r2SCAN shifted to the HSE06 gap predicts that Ca2BN2Br (R-3m) has an onset of direct absorption at 1 per μm of 5.23 eV, a calculated onset above band gap of 1.06 eV, an onset of direct absorption at 10 per μm of 5.67 eV, a direct absorption at 589 nm of 0.00 per μm and an efficiency of an ideal solar cell 0.5 μm thick by direct absorption of 0.0 %.
r2SCAN+U shifted to the HSE06 gap predicts that Cr2 Na3 O6 V1 (C2/m, no. 12) has an onset of direct absorption at 1 per μm of 3.19 eV, a calculated onset above band gap of 0.37 eV, an onset of direct absorption at 10 per μm of 4.84 eV, a direct absorption at 589 nm of 0.00 per μm and an efficiency of an ideal solar cell 0.5 μm thick by direct absorption of 0.9 %.